First-principles data

- Pb3C2Ge [P3m1], (11-20) surface, 6.0 Å film: PBEsol density of states within about 0.2 eV of the Fermi energy 0.206 states/eV per atom
- Hf2NbN3 [Immm], (001) surface, slab thickness = 14.2 Å: PBE density of states within about 0.2 eV of the Fermi energy 0.438 states/eV per atom
- tetragonal diplatinum silicide, (100) surface, slab thickness = 11.8 Å: PW91 density of states within about 0.2 eV of the Fermi energy 0.378 states/eV per atom
- Si5CGe4 [R3m]: LDA density of states within about 0.2 eV of the Fermi energy 0.099 states/eV per atom
- ZrNb3C2N2 [P3m1], (11-20) surface, slab thickness = 6.1 Å: PBEsol density of states within about 0.2 eV of the Fermi energy 0.529 states/eV per atom
- Sr2Ag2AsPb [P-6m2], (11-20) surface, slab thickness = 9.4 Å: PBE density of states within about 0.2 eV of the Fermi energy 0.677 states/eV per atom
- ordered Sn0.5Si0.5 [I-4m2], (100) surface, slab thickness = 8.0 Å: PBE density of states within about 0.2 eV of the Fermi energy 0.436 states/eV per atom
- NiAuSn2 [P-3m1]: PBEsol density of states within about 0.2 eV of the Fermi energy 0.490 states/eV per atom, ⟨v_F⟩ 6.938 10⁵ m/s